DFT results

At the ωB97M-V//ωB97X-D3(BJ) level, gaseous GeMe(SiH3) (name: methyl(silyl)germanium) shows an E(cation//cation) − E(cation//neutral) of -0.54 eV and a ΔE$_{relax}$ (anion, neutral geometry → anion geometry) of -0.14 eV.

According to rev-vdW-DF2, the band of the C-H stretch of CH3 bonded to N (the highest in wavenumber of 4 such; one mode per cell) at the reacting site after the step N-H* + Hf(NEtMe)4 → N-Hf(NEtMe)3* + HNEtMe on (0001) face of beta-Si$_3$N$_4$ carrying 6.0 NH$_2$ sites and 6.0 NH sites per nm² (1.5 nm² supercell) (remark: such values missed their lab check in r2SCAN+rVV10; the product may have lower forms) has a vibrational frequency in the harmonic approximation of 3033 cm^-1.